Crystal & Space group & Theory & Net moment [μB per atom] \\
\hline
Fe$_{2}$AsTe & P6$_{3}$/mmc & hybrid DFT (HSE06) & 1.11 \\